Calculated properties

TiV2C (P4/nmm); r2SCAN meta-GGA; largest atomic moment: 0.98 μB; magnetisation: 0.00 T; size of the spin polarisation at Fermi level: 0.00 %; lead of parallel spins over the best other order: -63 meV per magnetic atom